First-principles data

| compound | symmetry | method | remark | formation energy [eV/atom] |
|---|---|---|---|---|
| Sc3Cd2In | P4/mmm | HSE06 | doubtful: it includes the strain energy of another functional's geometry | -0.38 |
| Pd₄Co₅Ni | P6̄m2, no. 187 | r2SCAN | doubtful: it includes the strain energy of another functional's geometry | 0.07 |